First-principles data

According to MS-PBEl, ZrCu2P2 (#164) has an electronic density of states near the Fermi level (within about 0.2 eV) of 0.128 states/eV per atom.